| Crystal | Space group | Functional | Remark | Result |
|---|---|---|---|---|
| Sr₆N₂Po₃ | #139 | r2SCAN+rVV10 | - | average net Bader charge per Sr atom 1.41 e; average net Bader charge per N atom -1.99 e; average net Bader charge per Po atom -1.48 e |
| ZrTaRu | #63 | r2SCAN meta-GGA | - | stiffness coefficient c44 106 GPa; stiffness coefficient c55 75.4 GPa; stiffness coefficient c66 76.1 GPa |
| Ca2Pd4AuSb3 | P-4m2 | r2SCAN meta-GGA | - | unscreened Drude plasma energy 4.41 eV; lowest bare plasma energy over all polarisations 3.42 eV; energy of the lowest plasmon mode 12.66 eV; localised surface plasmon Q factor (−ε_1/ε_2) for 633 nm light 0.64; fraction of incident sunlight absorbed by an opaque specimen 40 %; T_vis of a 10 nm film 44 % |
| Pd₂Cu₃Au | #65 | r2SCAN meta-GGA | - | average QTAIM atomic volume of Pd 15.7 Å^3; average QTAIM atomic volume of Cu 10.9 Å^3; average QTAIM atomic volume of Au 17.7 Å^3 |
| Tl₂UF₈ | #139 | r2SCAN meta-GGA | - | conduction-band density-of-states effective mass 24 mₑ; conduction-band effective DOS at room temperature 3e+21 cm^-3; E_CB2 − E_CB1 0.00 eV; hole effective mass m_h* 1.5 mₑ; m_h* (DOS) 2.3 mₑ; effective DOS N_v (T = 300 K) 8.8e+19 cm^-3 |
| CsSi₂BO₆ | #142 | r2SCAN with spin–orbit coupling | - | hole-band spin splitting 0.00 meV; linear-in-k valence-band spin-splitting parameter 0.00 eV Å; spin-orbit-induced spin splitting in the conduction band 0.00 meV; conduction-band spin-splitting coefficient α 0.00 eV Å |
| PrFeGe₂O₇ | #14 | HSE06 hybrid DFT | 4f moments left out | largest magnitude of the magnetisation integrated over one Fe-centred atomic sphere 3.95 Bohr magnetons; largest magnitude of the magnetisation integrated over one O-centred atomic sphere 0.13 Bohr magnetons |
| NbCd₃ | #221 | r2SCAN meta-GGA | - | enthalpy of formation 0.10 eV/atom |
| RbK2AlAs2 | Ibam | r2SCAN+rVV10 | - | normalized first moment of the occupied As 4s projected density of states about the VBM -9.69 eV; As 4p orbital occupancy per atom 4.4; normalized first moment of the occupied As 4p projected density of states about the VBM -1.45 eV |
| Ag₃Zn₄ | #176 | r2SCAN meta-GGA | - | ε″ (interband, 3 eV) 14; ε″ (interband, 5 eV) 3.2 |
| CaFe₃F₉ | #11 | r2SCAN+U | - | V/N 12.8 Å³ per atom |
| CaNi3Zn2 | P6/mmm | r2SCAN meta-GGA | - | worst-axis resistivity scaling figure of merit ρ_0 × λ 17.7 ×10⁻¹⁶ Ω m² |